Simulation summary

Calculations on Ba2MnIF5 (space group #71) with r²SCAN yield an E_form of -3.41 eV atom⁻¹.
Calculations on Mg2MnGe2 (space group #63) with r²SCAN yield an E_form of -0.22 eV atom⁻¹.
Calculations on Ag2PdCl4 (space group C2/m) with HSEsol yield an E_form of -0.61 eV atom⁻¹.
Calculations on NaCuF4 (space group #36) with r²SCAN+rVV10 yield an E_form of -2.18 eV atom⁻¹.